First-principles data

[r2SCAN+rVV10] P21/c monoclinic phase of HfO₂ with Mn dopants at 3.12% of cation sites and charge-neutralizing O vacancies at 1.56% of sites, stress-free, one quasi-random Hf31MnO63 cell (remark: not checked against measurements): shortest lattice parameter of the pseudocubic cell = 5.096 Å, intermediate edge length of the pseudocubic cell = 5.177 Å, longest pseudocubic lattice parameter = 5.266 Å